Simulation summary

BaSr2O3 (#63); r2SCAN; average volume per atom 18 Å³ per atom
Mg2HfTiO6 (R3); PBEsol; average volume per atom 11 Å³ per atom
Y4Si3GeO14 (#6); PBEsol; average volume per atom 13 Å³ per atom
WNb2Mo3 (#38); HSE12s; average volume per atom 16 Å³ per atom
Au3TeSe3Br (#160); PET-OMat-S (machine-learned potential); average volume per atom 30 Å³ per atom
Hg3S2Se (#5); PET-OMat-S+D3(BJ) (machine-learned potential); average volume per atom 24 Å³ per atom
Hf4Sn2Bi3Sb3 (#42); MACE-MPA-0 (machine-learned potential); average volume per atom 25 Å³ per atom
PbTa2O6 (#123), +0.75% uniaxial strain along [001]; SevenNet-l3i5+D3(BJ) (machine-learned potential); average volume per atom 14 Å³ per atom
GeSn2S2Se4 (#156); rVV10; average volume per atom 25 Å³ per atom
Mg2Zn3S3Se2 (#8); r²SCAN+D4; average volume per atom 22 Å³ per atom
HfNiCuAl (#44); PBEsol; average volume per atom 14 Å³ per atom
Cs2LiInI4 (#10); PET-OMat-S+D3(BJ) (machine-learned potential); average volume per atom 44 Å³ per atom